Calculated properties

HfZrSe3 [R-3, rhombohedral] was studied in SG4 (remark: doubtful: it includes the strain energy of another functional's geometry), where its enthalpy of mixing ΔH_mix from the R-3 end members Hf2Se3 and Zr2Se3 equals 1.820 meV per atom.